DFT results

r²SCAN-D4/SMD//B3LYP-D4 predicts that B–O bond scission by HF(aq) in the B(OH)F-OSi(OH)₃ cluster model of borosilicate glass (microsolvated by 3 extra waters, 1 mol/L etchant, associative route) (remark: this method missed its lab check) has a Gibbs energy barrier at 25 °C (largest rise from the reactants or any minimum reached first, even off the path) of 46.7 kJ/mol and a log10 of the Eyring rate per bond in s⁻¹ (25 °C, 1 mol/L of etchant) of 4.6.
harmonic transition-state theory on rev-vdW-DF2 gives the reaction C2* → 2 C* on Si-terminated HfSi(210) (axes b < c < a) (remark: this method missed its lab check on barriers; the saddle has no imaginary mode on a rigid slab; the surface itself rearranges) a log10 of the forward rate constant in s⁻¹ (200 °C) of -3.8, a log10 of the forward rate constant in s⁻¹ (300 °C) of -0.7 and a log10 of the forward rate constant in s⁻¹ (400 °C) of 1.4.
harmonic transition-state theory on optB88-vdW//rev-vdW-DF2 gives the reaction Mo(C6H6)* + O* → Mo(cyclo[CCHCHCHCHCH])* + OH* on Mo(321) (remark: the same calculation in rev-vdW-DF2 missed its lab check on barriers; the barrier may be far too high, as the path may not begin at the reactant's lowest pose) a log10 of the forward rate constant in s⁻¹ (200 °C, per site at unit coverages) of -1.8, a log10 of the forward rate constant in s⁻¹ (300 °C, per site at unit coverages) of 0.8, a log10 of the forward rate constant in s⁻¹ (400 °C, per site at unit coverages) of 2.7 and a log10 of the backward rate constant in s⁻¹ (300 °C, per site at unit coverages) of 4.0.
rev-vdW-DF2 with HSE06 band edges gives interstitial Cl in wurtzite InN in P63mc (with the pure elements as reservoirs) (remark: an unsure finite-size correction; a lower state may be missing; not checked against measurements) a formation energy with Fermi level in mid gap of 2.23 eV and a most stable charge with Fermi level in mid gap of 1 e.
optB88-vdW//rev-vdW-DF2 predicts that the reaction 1/2 [RuCl2(CO)3]2(g) + HCHO(g) → Ru(s) + 4 CO(g) + 2 HCl(g) (remark: this method missed its lab check, putting depositions too far uphill) has an electronic reaction energy of 3.64 eV, a reaction free energy with each gas at 1 bar (200 °C) of 0.18 eV, a reaction free energy with each gas at 1 bar (300 °C) of -0.46 eV and a reaction free energy with each gas at 1 bar (400 °C) of -1.09 eV.
LDA on r²SCAN+rVV10 geometries gives the 180° polarization domain wall on the (010) plane of orthorhombic HfO₂ (space group No. 29, Pca2_1) (with the tetragonal pattern reversed and the polar layers in register, which is locally Pbca, strained across the polar axis by -3% along a and 0% along b) (remark: not checked against measurements) a wall energy of -53.6 mJ/m² and a barrier for the whole wall to move one step (with oxygen crossing the cation plane) of 268.1 mJ/m².
HSE06+rVV10 on r²SCAN+rVV10 geometries gives one Ru atom on free-standing monolayer 1T-HfSe2 with one Se vacancy in the upper face (remark: not checked against measurements; may not be converged; a trap on the path costs more to leave; assumes that the spin changes freely) a barrier to pass through the sheet from where it lands (from above) of 0.92 eV and a barrier to pass through the sheet from where it lands (from below) of 1.28 eV.
PBE0-D3(BJ)//ωB97X-D3(BJ) gives the gas-phase ion-pair formation e⁻ + Ni(CO)3(OH2) → Ni(CO)2(OH2)⁻ (as loosely held pieces) + CO⁺ + e⁻ (remark: not checked against measurements; the double hybrid and the other functionals disagree) a thermochemical threshold energy at 0 K of 14.50 eV.